Computed values

HSE06+D3(BJ) predicts that a free-standing 2D crystal of Pt3TeS5 (space group Cm, No. 8) (2-layer) (remark: doubtful) has a valence band maximum below the vacuum level of 5.0 eV.
DFT-r2SCAN predicts that intermetallic CoAu2Cu3Sn6 (space group P3m1, No. 156) has a DOS within ~0.4 eV of E_F of 0.416 states/eV per atom.
DFT-PBEsol gives a Ti(Rh)^0 center in titanium rhodium silicide TiRh2Si (space group I4/mmm, No. 139) (calculated in a cell of 32 atoms) a DOS within ~0.4 eV of E_F of 0.499 states/eV per atom.
DFT-PBEsol gives BiZn2Sr2AsF2 (space group Imma, No. 74) a formation energy per atom of -1.8 eV/atom.
PET-OMat-S (machine-learned potential) predicts that intermetallic PtCd2Ag2 (space group Cm, No. 8) has a formation energy per atom of -0.1 eV/atom.
DFT (LDA) predicts that a free-standing 2D crystal of AsSe2 (space group C2/m, No. 12) (3-layer) has an electron affinity (EA) of 4.4 eV.
DFT-r2SCAN gives a (001)-oriented surface of lanthanum iridium germanide LaIr4Ge6 (space group I-42m, No. 121) (13.4 Å thin film) a specific surface energy of 1.2 J m-2.
r2SCAN+D3(BJ) predicts that ScHfAu4 (space group P4/mmm) has a formation energy per atom of -0.8 eV/atom.